Simulation summary

formula, system, functional, remark, nuclear quadrupole interaction constant C_Q(¹¹⁵In) [MHz], EFG asymmetry parameter η
amorphous In-Zn oxide (In:Zn = 2:1), "In atom (bonded to 5 O at 2.05 to 2.34 Å), defect-free, quenched sample 8", r2SCAN meta-GGA, "such values missed their lab check, which had only other elements; a learned potential made the glass", -247, 0.67